trigonal MgMn2O8 in P-3m1, free-standing 2D crystal, 1 ML
functional: LDA+U
ionization potential: 8.53 eV

CoPtNi2SiGe in Imm2
functional: r2SCAN meta-GGA
volume: 12.3 Å³/atom